DFT results

compound & symmetry & system & functional & remark & result & lab value \\
\hline
Cu3CdAl8 & Cmmm & neutral vacant Al site (Va_Al) (next to 6 Al, 1 Cd and 3 Cu), 24-atom cell, from the pure elements & DFT-PBEsol & - & E_form 0.8 eV & - \\
B2 MgY & Pm-3m & (110) surface, 10.8 Å film & DFT (LDA) & - & surface energy per unit area 1.1 J/m2 & - \\
ZnSnCTe(11-20) surface & R3m & 7.6 Å film & PBE+D3 & - & electron affinity (EA) 4.3 eV & - \\
YP & I4/mmm & - & DFT-PBEsol & - & theoretical density 4.528 g/cm3; nearest-neighbor distance averaged over all atoms 2.801 Å; average distance between P and its 6 nearest neighbours 2.801 Å & YP (Fm-3m): density 4.32 g/cm³ (X-ray) \\
C & Fd-3m & (111) surface, 18.6 Å film, hydrogen-capped & DFT-PBE & - & calculated VBM–CBM gap 2.6 eV & bulk C (diamond, Fd-3m): band gap 5.45 eV (298 K) \\
Pd3Ni & C2/c & - & DFT (LDA) & - & N(E) within ~0.2 eV of EF 1.765 states/eV per atom; spin polarization ratio near the Fermi energy -51.66 %; maximum spin magnetic moment on a single atom 0.867 μB & - \\
β-NaFeO2-type LiInSe2(010) surface & - & 12.8 Å film & PBE0@PBE & - & calculated min. direct gap 3.342 eV & bulk LiInSe2 (Pna21): band gap 2.85 eV \\
SnGeO4(100) surface & Cmmm & 12.9 Å film & PBE+D3 & - & ionization potential (IP) 7.9 eV & - \\
Ir & - & neutral C interstitial defect (C_i), 27-atom cell & DFT-PBE & - & greatest distance moved by any host atom 0.111 Å & - \\
InGa2P3(010) surface & Imm2 & 5.9 Å film & revPBE & - & ionization potential (IP) 5.3 eV & - \\
InAlAsP & P3m1 & Sn substituting for As, 1 in 9 & mBJ & - & maximum spin magnetic moment on a single atom 0.232 μB & - \\
Si2CGe & Cm & - & DFT-PBE & - & N(E) within ~0.2 eV of EF 0.127 states/eV per atom & - \\
Ga2NP & R3m & C dopant on a N site (C_N), 1 in 7 & DFT-PBEsol & - & N(E) within ~0.4 eV of EF 0.102 states/eV per atom & - \\
Si3C & P3m1 & N dopant on a C site (N_C), 1 in 9 & DFT-r2SCAN & - & N(E) within ~0.4 eV of EF 0.202 states/eV per atom & - \\
Ti3MoN2 & Imm2 & - & DFT-PBE & - & cell parameter a 4.168 Å; lattice parameter b 4.192 Å; c 8.632 Å; theoretical density 5.892 g/cm3; nearest-neighbor distance averaged over all atoms 2.029 Å; shortest interatomic distance 1.988 Å & - \\
HfZrSe2Te2 & P-3m1 & Nb dopant on a Hf site (Nb_Hf), 1 in 4 & PET-OMat-S (machine-learned potential) & doubtful: it includes the strain energy of another functional's geometry & energy of substitution 1.2 eV & - \\